| Compound | System | Theory | Remark | Result |
|---|---|---|---|---|
| an isolated pair of neutral He and Lu atoms | lowest electronic state found, head-on collision, by centre-of-mass energy | scalar-relativistic MP2 | not checked against measurements | closest-approach distance at 3 eV 1.524 angstrom; closest-approach distance at 10 eV 1.205 angstrom; closest-approach distance at 30 eV 0.928 angstrom; closest-approach distance at 100 eV 0.658 angstrom; closest-approach distance at 300 eV 0.4648 angstrom; closest-approach distance at 1000 eV 0.2937 angstrom |
| β-N$_{4}$Si$_{3}$ | iridium at the silicon position, net spin 0 μB at charge +1 and 1 μB at charge 0 | r2SCAN meta-GGA | such energies were too low in their lab check | vertical transition energy for radiative electron capture, initial charge state +1 3.11 eV; vertical optical transition energy for electron ionization at q = 0 4.49 eV; vertical transition energy for radiative hole capture, initial charge state 0 0.50 eV; vertical photoionization energy for hole emission from charge state +1 1.88 eV |